DFT results

According to r²SCAN, a Zn atom (bonded to 4 O; 3.30 Å from the defect) at interstitial H (charge -1; as a hydroxyl; nearest metals Zn at 2.4 Å, Zn at 2.4 Å, Zn at 2.6 Å, Zn at 2.6 Å and Zn at 3.3 Å) in amorphous GaZnO_x (Ga/Zn = 1/5) (remark: not checked against measurements; a learned potential made the glass; it may ionize in a larger cell; metals trap two of the electrons, and in HSE06 such forms are almost never as stable as charge +1; includes a lasting rearrangement of the glass; without the cell's charged background, about 0.2 eV higher per unit of positive charge; with the core hole its sign may differ) has an initial-state Zn 1s binding-energy shift (relative to its element's mean in the defect-free film) of 0.25 eV and an initial-state Zn 1s binding-energy shift (relative to the same atom without the defect) of 0.08 eV.
According to DD-r2SCAN, N on O's site next to N on O's site in β-Ga2O3 (C2/m) (in its lowest form at each charge) (remark: the pair may not be bound; its two charges lie on unlike sites or axes; not checked against measurements) has a transition level above valence band (0/-2) of 4.39 eV, a pressure coefficient of the transition level's height above the valence band (0/-2) of 16 meV/GPa and a pressure coefficient of the transition level's depth below the conduction band (0/-2) of 29 meV/GPa.
According to rev-vdW-DF2, Ti(CH3)2Cp2 adsorbed on Si-terminated TiSi(210) (axes b < c < a) has a shortest bond from adsorbate C to surface Ti of 2.64 Å, a longest Ti-C bond length within the adsorbate of 2.42 Å and a longest C-C bond length within the adsorbate of 1.43 Å.
At the ωB97X-D3(BJ) level, gaseous TiCl(OH)⁻ (doublet, anion of: chloro(hydroxo)titanium) shows a zero-point energy of 0.349 eV.